Task: estimate the r2SCAN result for a Ga atom (neighbours O at 1.81, 1.83, 1.83 and 1.85 Å; nearest metal Ga at 2.99 Å; 2.44 Å from the defect) at interstitial H (charge +1; as a hydroxyl; nearest metals Ga at 2.4 Å, In at 2.6 Å, In at 2.7 Å, In at 3.0 Å and Ga at 3.1 Å) in amorphous In-Ga mixed oxide with a molar In-to-Ga ratio of 1:2 (remark: not checked against measurements; a learned potential made the glass; without the cell's charged background, about 0.2 eV higher per unit of positive charge; with the core hole its sign may differ).
Answer: initial-state Ga 1s binding-energy shift (relative to its element's mean in the defect-free film) 0.56 eV and initial-state Ga 1s binding-energy shift (relative to the same atom without the defect) 0.43 eV

Task: estimate the ωB97M-V//ωB97X-D3(BJ) result for the gas-phase dissociation InCl2(iPr-amd) → InCl(iPr-amd) + Cl (iPr-amd: N,N'-diisopropylacetamidinato) (remark: not checked against measurements).
Answer: bond dissociation energy at 0 K 4.11 eV

Task: estimate the r²SCAN+rVV10 result for the short-circuited RuO₂(100)/Pca2_1-Hf₀.₅Zr₀.₅O₂(001)/RuO₂(100) heterostructure with each electrode terminated by its O plane (8 cation planes thick, ordered alloy, rutile RuO2 strained to fit the film, abrupt single-domain model, polarization counted from cubic fluorite, with 1 O removed for each outermost cation at its top interface, polarized away from the top interface) (remark: not checked against measurements; an electrode reconstructed).
Answer: out-of-plane polarization in the film's middle as a share of the bulk's 94 %

Q: What does LAK on r²SCAN geometries give for an O atom (bonded to 3 In; to 3 In and 1 Ga without the defect; 1.91 Å from the defect) at an O vacancy holding one H (charge +1; as H on metal; the missing O was bonded to 2 In and 2 Ga; nearest metals In at 1.9 Å, Ga at 2.0 Å, In at 2.1 Å, Ga at 2.9 Å and Ga at 3.6 Å) in amorphous In-Ga mixed oxide with a molar In-to-Ga ratio of 2:1 (remark: such values missed their lab check; a learned potential made the glass; includes a lasting rearrangement of the glass; the sign means little, as η is near 1)?
A: The quadrupole coupling C_Q of ¹⁷O is -3.91 MHz.

Q: What does r2SCAN give for a normal near-interfacial Ge-Ge bond in a nitrided-GeO₂-on-Ge structure ((001) orientation) (1.1 Å into the Ge from interface 2, total charge 0, reaction: among the atoms of Ge-Ge + NH3, a step that breaks Ge-N, Ge-Ge and N-H and forms Ge-H, Ge-H, Ge-O and Ge-N) (remark: one path at one site in one model; a more direct path may be much lower; an end point may not be fully relaxed; more than one step, with one saddle converged; not checked against measurements)?
A: The energy of the transition state relative to the neutral site alone and NH3 in the gas is 2.21 eV.

Q: What does PBEsol on HSE06 geometries give for an Y–Cu defect pair (Y_Hf–Cuᵢ) in monoclinic hafnium dioxide in P2₁/c (charge -1, spin 1/2, about C1 symmetry, nucleus: Hf with 7 O at 2.08 to 2.27 Å and 1 Cu at 2.70 Å, 2.7 Å from the atom with the most spin) (remark: hardly checked against measurements for such a metal; this charge is never the stable one; the orbital term is left out, and may be large; the isotropic part lacks core polarization)?
A: The isotropic ¹⁷⁷Hf hyperfine coupling a is 1.22 MHz and the axial ¹⁷⁷Hf hyperfine coupling b (A∥ = a + 2b) is 3.69 MHz.

Q: What does LAK with a full core hole on r²SCAN geometries give for an O atom (neighbours Ga at 1.83 Å (which has 4 O), Ga at 1.85 Å (4 O), Zn at 1.94 Å (4 O)) in reduced-density amorphous InGaZnO₄ (ρ = 5.24 g cm⁻³) (pristine, quenched model 6, 1 eV broadening, energies calibrated against the measured ZnO peak) (remark: not checked against measurements; a learned potential made the glass)?
A: The peak cross-section of the O K-edge absorption (the only peak) is 1.27 Mb.

Task: estimate the detailed balance with unit sticking on r²SCAN+rVV10//rev-vdW-DF2 result for PF₃ adsorbed on the (10-11) facet of Ni₂Al₃ with Al as the terminating layer (remark: the same calculation in rev-vdW-DF2 missed its lab check on binding energies; an adsorbate has partly split; some starts fell apart, so it may be short-lived).
Answer: log10 of the desorption rate constant in s⁻¹ (200 °C) -3.8, log10 of the desorption rate constant in s⁻¹ (300 °C) -0.3 and log10 of the desorption rate constant in s⁻¹ (400 °C) 2.1